At the PBEsol on r2SCAN geometries level, Cu occupying an interstitial site at a (111) extrinsic fault in SiC (silicon carbide) (F-43m) (charge state +1) (remark: not checked against measurements) shows a segregation energy (on the lowest site in or beside the fault, negative if bound, from the side of the polar fault on which the guest's energy is lower) of 0.149 eV.